crystal	system	functional	Bader charge of the W atom (defect charge +3) [e]	Bader charge of the W atom (defect charge +1) [e]	Bader charge of the W atom (defect charge 0) [e]
rhombohedral LaAlO3	W_La defect	DFT-r2SCAN	3.05	2.32	1.92